Computed values

amorphous-state AlF3, reaction Al(NMe2)2* + F* + Ga(NMe2)3(g) → Al(NMe2)3* + GaF(NMe2)2(g) at a top Al atom (originally bonded to 5 F), 1.39 nm² cell / rev-vdW-DF2//r2SCAN+rVV10 (remark: not checked against measurements; one site of one small amorphous model) / reaction energy of the ligand uptake step 0.65 eV
clean α-Al2O3(0001), reaction Al* + Hhfac(g) → Al(hfac)* + H* (on O) at a top Al atom (originally bonded to 3 O), 1.37 nm² cell / RPBE//r2SCAN+rVV10 (remark: not checked against measurements) / reaction energy of the ligand uptake step -1.60 eV
(100) face of β-ZrF4, reaction Zr* + F* + Htfac(g) → Zr(tfac)* + HF(g) (tfac = trifluoroacetylacetonate) at a top Zr atom (originally bonded to 6 F), 1.54 nm² cell / ωB97M-V//r2SCAN+rVV10 (remark: not checked against measurements) / reaction energy of the ligand uptake step -0.95 eV
clean amorphous HfO2 surface, reaction Hf* + Hacnac(g) → Hf(acnac)* + H* (on O) (acnac = 4-iminopent-2-en-2-olate) at a top Hf atom (originally bonded to 5 O), 1.19 nm² cell / r2SCAN+rVV10 (remark: not checked against measurements; one patch of a glass that a learned potential made) / reaction energy of the ligand uptake step -3.05 eV
fluorinated β-Ga2O3 (010) surface with an F coverage of 11.6 nm⁻², reaction Ga(NMe2)2* + F* + HNMe2(g) → Ga(NMe2)3* + HF(g) at a top Ga atom (originally bonded to 3 F and 2 O), 1.37 nm² cell / r2SCAN+rVV10 (remark: not checked against measurements; a state may be metastable; the surface is metastable, as it has a lower form) / reaction energy of the ligand uptake step 0.97 eV
(100) face of β-ZrF4, reaction ZrCl3* + F* + SiCl4(g) → ZrCl4* + SiFCl3(g) at a top Zr atom (originally bonded to 6 F), 1.54 nm² cell / RPBE//r2SCAN+rVV10 (remark: not checked against measurements; a state may be metastable) / reaction energy of the ligand uptake step 0.45 eV
bare monoclinic HfO2(-111), reaction Hf(tfac)2* + Htfac(g) → Hf(tfac)3* + H* (on O) (tfac = trifluoroacetylacetonate) at a top Hf atom (originally bonded to 6 O), 1.31 nm² cell / HSE06-D3(BJ)//r2SCAN+rVV10 (remark: not checked against measurements; a state may be metastable; crowded by its periodic images; the last uptake includes an O atom's return to its site) / reaction energy of the ligand uptake step -0.08 eV
GaF3(01-12) (6-fold coordinated site), reaction Ga* + F* + Al(CH3)3(g) → Ga(CH3)* + AlF(CH3)2(g) at a top Ga atom (originally bonded to 6 F), 2.01 nm² cell / rev-vdW-DF2//r2SCAN+rVV10 (remark: not checked against measurements; a state may be metastable) / reaction energy of the ligand uptake step -1.43 eV
HfF4(100) with an extra HfF4 formula unit, reaction Hf* + F* + HCOOH(g) → Hf(HCOO)* + HF(g) at the added Hf atom (originally bonded to 6 F), 1.52 nm² cell / r2SCAN+rVV10 (remark: not checked against measurements) / reaction energy of the ligand uptake step -0.54 eV
LaF3(0001) facet, reaction La* + F* + Hdmae(g) → La(dmae)* + HF(g) (dmae = 2-dimethylaminoethoxide) at a top La atom (originally bonded to 9 F), 1.33 nm² cell / HSE06-D3(BJ)//r2SCAN+rVV10 (remark: not checked against measurements) / reaction energy of the ligand uptake step -0.33 eV